| Formula | Case | Method | Remark | Result |
|---|---|---|---|---|
| amorphous In-Ga-Zn-O (In:Ga:Zn = 4:2:3) | Zn atom (neighbours O at 1.99, 2.00 and 2.02 Å; H at 1.57 Å; nearest metal In at 3.06 Å; 1.57 Å from the defect) at interstitial H (charge -1; as H on metal; nearest metals Zn at 1.6 Å, In at 2.1 Å, In at 2.9 Å, In at 3.0 Å and In at 3.1 Å) | r2SCAN meta-GGA | such values missed their lab check; a learned potential made the glass; usually not the lowest form at this charge | ⁶⁷Zn quadrupole coupling constant (C_Q) -24.3 MHz; quadrupolar asymmetry 0.84 |
| α-quartz SiO2 | Cu_Si center, charge +1, spin 2, about C2 symmetry, nucleus: O with 2 Si at 1.59 to 1.63 Å, 4.22 Å from the atom with the most spin, mean of 2 alike | r²SCAN on HSE06 geometries | a lower, rearranged state exists; in a test radical the isotropic part was over 25% off the all-electron value | a_iso(¹⁷O) -3.05 MHz; axial component of the ¹⁷O hyperfine tensor, (A∥ − A_iso)/2 -2.88 MHz |
| a parallel bilayer of BN in Ab Bc stacking | at -4% biaxial strain, sites lettered from the bottom, anions in capitals | HSE06 on r²SCAN+rVV10 geometries | not checked against measurements | interlayer electrostatic potential difference (top minus bottom, averaged over each layer's atoms) 87.9 mV |
| SnF4(001) surface | reaction Sn* + 4 F* + HCl(g) → Sn vacancy + SnF3Cl(g) + HF(g) at a top Sn atom (originally bonded to 6 F), 1.65 nm² surface cell | HSE06-D3(BJ)//r²SCAN+rVV10 | r2SCAN+rVV10 missed its lab check on which materials etch | ΔE_rxn per atom removed (overall reaction) 3.55 eV |